{"compound": "tetragonal CuNaO", "space_group": "I4/mmm, #139", "system": "temperature: 300, carriers: holes, doping: 19", "method": "AMSET, without screening, in r²SCAN with spin-orbit coupling", "μ_p at 300 K from AMSET [cm²/(V s)]": 2, "AMSET thermopower at 300 K for 10¹⁹ cm⁻³ hole doping [uV/K]": 504, "(S²σ)_max for hole doping (AMSET, T = 300 K) [μW/(cm K²)]": 2.4}